We ran revPBE on SnSi4C2Ge3 (Cm, #8) (uniaxial [001] strain of +2%) and found that its near-Fermi-level density of states (DOS, window half-width ≈ 0.2 eV) is 0.128 states/eV per atom.